Calculated properties

Crystal; System; Method; Remark; Arrhenius activation energy Ea with the adsorbed state as initial state, T = 250 °C [eV]; log k (base 10, k in s⁻¹) for the surface reaction from the adsorbed state at 250 °C; log10 of the reverse rate constant in s⁻¹ at 250 °C; log10 of the reaction probability at 250 °C
a-SiO2 with a surface OH coverage of 4.1 per nm²; "reaction [C2H2N3]* + Mo(CO)6 → [C2H2N3]Mo(CO)5* + CO at a full inhibitor layer of 1,2,4-triazole (bound by triazole + OH* → C2H2N3* + H2O; 3.4 per nm²), less one molecule per cell,, 10 Pa gas pressure, 1.45 nm² cell"; transition-state theory on HSE06-D3(BJ)//r²SCAN+rVV10; "not checked against measurements; from a constrained structure, not a true saddle; one patch of a glass that a learned potential made; the slab has a lower form; with estimated vibrations"; 1.45; -1.9; 3.2; -12.4